Computed values

At the r²SCAN level, tetragonal Al2S3 shows a G of 45 GPa and an E of 114 GPa.
According to r²SCAN+rVV10, (PH4)Cl·3HF in No. 1 has a volume per atom of 10.6 Å³/atom.
According to r²SCAN, Sr4V3O10 in No. 139 has a polarization contrast in reflectance at 633 nm of 3 points, a mean imaginary relative permittivity ε″ due to interband transitions in the 800–2500 nm range of 3.9, a mean absorption cross section per unit volume of a small sphere in water at wavelengths from 700 to 1350 nm of 18.8 μm² per μm³ and a mean absorption cross section per unit volume of a small sphere in water at wavelengths from 400 to 700 nm of 2.6 μm² per μm³.
According to PBEsol, CaZn2Al2Ge2 in No. 164 has a 300 K nanowire resistivity for a square cross section 8 nm on a side of 36.3 μΩ cm.
According to r²SCAN+U, LiMo2O6 in No. 2 has a volume per atom of 11.2 Å³/atom.
According to r²SCAN, YMg4Cu in No. 65 has a volume per atom of 21.9 Å³/atom.
According to r²SCAN, ZrTiN in No. 59 has a volume per atom of 14.4 Å³/atom.
According to r²SCAN, the (10-11) surface of PdPtSi in P-62m has a work function Φ of 4.84 eV.